When Y4Zr4Pb3Sb (I4mm) is calculated with DFT (r2SCAN), the ρ is 7.614 g/cm^3, the ⟨d_NN⟩ is 3.126 angstrom, the cell length a is 6.213 angstrom, the cell length c is 16.54 angstrom, the average distance from Pb to its 9 nearest neighbors is 3.159 angstrom and the average distance from Sb to its 9 nearest neighbors is 3.144 angstrom. When CaPbGa2O5 (#8) is calculated with DFT-PBEsol, the ρ is 6.710 g/cm^3, the ⟨d_NN⟩ is 2.005 angstrom, the cell length a is 7.934 angstrom, the b is 14.67 angstrom, the cell length c is 5.525 angstrom and the lattice angle β of the conventional cell is 134.1 deg. We ran DFT-PBEsol on AuAs (#74) and found that its ρ is 11.44 g/cm^3, its ⟨d_NN⟩ is 2.521 angstrom, its cell length a is 3.634 angstrom, its b is 10.26 angstrom and its avg. NN distance at the As site (4 neighbors) is 2.521 angstrom. We ran DFT (r2SCAN) on NiGaGe (#129) and found that its ρ is 7.703 g/cm^3, its ⟨d_NN⟩ is 2.471 angstrom, its cell length a is 3.989 angstrom, its cell length c is 5.447 angstrom and its avg. NN distance at the Ga site (10 neighbors) is 2.675 angstrom.